r²SCAN+rVV10 run on tetragonal Mn₄CN (I4̄m2) finished: magnetic moment = 0.03 μB/atom
r²SCAN run on monoclinic Ca₂AlVO₆ (P2₁) finished: density = 4.07 g/cm³, energy above competing phases = 51 meV/atom, cohesive energy = 6.05 eV/atom
r²SCAN run on tetragonal ordered CrMn₂Ge₀.₅Si₀.₅C (I4̄2m) finished: largest atomic moment = 2.31 μB, magnetisation = 0.00 T, size of the spin polarisation at Fermi level = 0.00 %, lead of parallel spins over the best other order = -47 meV per magnetic atom
r²SCAN+DMFT at 600 K with a fixed double counting run on orthorhombic CrTi₂N₃ (Immm), double counting: fixed, bands: r2scan, kelvin: 600 finished: magnetic ions' share of the states at the poorer edge of the gap by DMFT, taken as 0 if there is no gap or a wide band sets it = 0.00 %